First-principles data

formula	symmetry	system	theory	remark	result
hafnium carbide	Fm3̄m, No. 225	interstitial gold atom	r²SCAN	not checked against measurements; it pushes an atom of C off its site	solution energy (against bulk Au) 7.80 eV
fluorinated tetragonal (rutile) GeO₂(110) with surface densities of 5.6 nm⁻² terminal F and 5.6 nm⁻² bridging F	-	etch step *GeF2 + *O + HF(g) + H2O(g) → *GeF2-F + *O-H + H2O(g) (HF splitting its H-F bond over GeF2 and O, with H2O as the proton's relay), at a site with one Ge that starts bonded to O at 1.84, O at 1.84, O at 1.86, O at 1.86, F at 1.92 and F at 1.92 Å, 1.07 nm² cell	HSE06-D3(BJ)//r2SCAN+rVV10	sensitive to the slab's thickness	calculated gap of the thin slab with its surface states (before the step) 4.05 eV; highest occupied level of the slab (before the step, relative to vacuum) -10.79 eV; lowest unoccupied level of the slab (before the step, relative to vacuum) -6.74 eV
Pb substituting for Al at the Σ7 (321)[-111] symmetric tilt grain boundary in fcc Al	-	one Pb atom per 0.30 nm² of boundary, pulled along its normal at 0 K with the lateral lattice held, 52-site bicrystal 4.9 Å across at its narrowest with boundaries 14 Å apart, strain counted from the clean bicrystal's length, tension positive	RPBE	-	normal stress (at 0% strain) -2.1 GPa; normal stress (at 3% strain) 0.5 GPa; normal stress (at 6% strain) 2.0 GPa; normal stress (at 9% strain) 2.8 GPa; normal stress (at 12% strain) 4.4 GPa; normal stress (at 15% strain) 5.4 GPa
antipolar orthorhombic Pbca ZrO₂ with cation fractions of 6.25% zinc and 6.25% molybdenum	-	stress-free, one quasi-random Zr28Zn2Mo2O64 cell	HSE06 on r2SCAN+rVV10 geometries	not checked against measurements	highest filled level relative to the polar Pca21 phase's (aligned at the anions) -0.01 eV; lowest empty level relative to the polar Pca21 phase's (aligned at the anions) -0.06 eV
chd adsorbed on Ir(111) precovered with 1.9 (MeCp) per nm²	-	1.61 nm² cell, chd: 1,3-cyclohexadiene	rev-vdW-DF2	this method missed its lab check on clean surfaces; the clean surface's cell may differ in width	change in adsorption energy from the clean surface (positive if weaker) 0.36 eV
initially adsorbate-free p(2×2) asymmetric-dimer Si(100) slab with F added at an areal density of 13.5 nm⁻²	-	one impact of a neutral 35 eV Ar atom, incident along the normal, on a line that passes 0.72 Å from F 1.0 Å above the top and 1.81 Å from Si 0.2 Å below the top, slab at 0 K	r²SCAN	not checked against measurements; one trajectory, not a mean	lasting energy change (of the relaxed slab and whatever left it, at rest, over the untouched slab and the free projectile) 5.68 eV
dissociation of adsorbed CHCCHCC into adsorbed CHCC and CHC on mixed Al/Ir-terminated IrAl(110) precovered with 15.6 aluminum atoms per nm²	-	1.02 nm² cell	harmonic transition-state theory on RPBE//rev-vdW-DF2	the surface itself rearranges; the barrier may be too high, as the path starts above the reactants' lowest state	log10 of the forward rate constant in s⁻¹ (200 °C) -2.9; log10 of the forward rate constant in s⁻¹ (300 °C) 0.0; log10 of the forward rate constant in s⁻¹ (400 °C) 2.0
bare monoclinic HfO2(001)	-	etch step *HfF2 + HF(g) → *HfF2-F + H (on 1 O), where F is shared with Hf (HF splitting its H-F bond; once the site has reacted with 2 HF), 1.06 nm² cell	r2SCAN+rVV10	not checked against measurements; a barrierless path may exist; a higher saddle may lie on the way; a lower path may exist; the product is barely a minimum; the saddle covers only a later part of the step; the saddle covers only part of the step; the saddle may be that of another motion; the surface is metastable, as it has a lower form	reverse barrier 0.00 eV
cubic indium oxide	-	carbon dopant on an oxygen site, net spin 1 μB at charge +5 and 0 μB at charge +4, in a metastable form at charge +4	HSE	it has rearranged away from the named sites; one charge is never the lowest (negative U); the same atoms are lower as another defect; an unsure charge correction; from an extrapolated curve; such values missed their lab check	relaxation energy (charge +4, from the geometry of charge +5) 0.58 eV; Huang Rhys factor (charge +4, from the geometry of charge +5) 28
BClI₂ + HI → BI₃ + HCl TS (protolysis, gas phase)	-	singlet path	ωB97X-D3(BJ)	-	B-Cl distance (breaking bond) 1.95 Å; B-Cl Mayer bond order (breaking bond) 0.88; H-I distance (breaking bond) 1.85 Å; H-I Mayer bond order (breaking bond) 0.54; B-I distance (forming bond) 2.34 Å; B-I Mayer bond order (forming bond) 0.84
cubic diamond (carbon)	-	lithium at a substitutional site, charge -1, spin 1, about Cs symmetry, nucleus: C with 4 C at 1.53 to 1.55 Å, 2.38 Å from the atom with the most spin, mean of 2 alike	r2SCAN on HSE06 geometries	in a test radical the isotropic part was over 25% off the all-electron value	isotropic ¹³C hyperfine coupling a 14.7 MHz; axial ¹³C hyperfine coupling b (A∥ = a + 2b) 2.44 MHz
unsupported (101) nanosheet comprising 6 cationic layers of t-ZrO₂ (P42/nmc)	-	indexed on a 3.6 × 3.6 × 5.2 Å cell, with 2 H2O taken up on each face, doped with 2 La for Zr and 1 O vacancy per 45 Å² cell, dopants in the outermost cation layer	r2SCAN+rVV10	not checked against measurements; includes a lasting rearrangement of the host	solution energy (taking up hexagonal La2O3 and giving off monoclinic ZrO2) -0.579 eV per La